First-principles data

| Crystal | Case | Method | Remark | Zero-point correction to the co-adsorption energy of both molecules before reaction [eV] |
|---|---|---|---|---|
| a-Si2N2O (1.7 NH2 nm⁻², 3.4 OH nm⁻², 3.4 NH nm⁻²) | etch step (*N)(*O)2Si(NH2) + HF(g) + HF(g) → (*O)2SiF(NH2) + *NH + HF(g) (HF breaking the Si-N back bond, with a second HF as the proton's relay), Si site with initial bond lengths Si-O 1.63, 1.64 Å and Si-N 1.71, 1.72 Å, breaking the 1.72 Å bond, 1.18 nm² cell | r²SCAN+rVV10 | one patch of a glass that a learned potential made; one site of one small amorphous model; the surface is metastable, as it has a lower form | 0.16 |